Computed values

GeAs [R3m] by r2SCAN+rVV10 → mean Bader charge (Ge) 0.32 e, mean Bader charge (As) -0.32 e
C8H4ClNO2 [Pna21] by r2SCAN+rVV10 → formation energy -0.23 eV per atom